amorphous HfNbTiLaOx (Hf:Nb:Ti:La = 30:27:23:20) / r2SCAN meta-GGA (remark: a learned potential made the glass) / static relative permittivity ε_r 22.3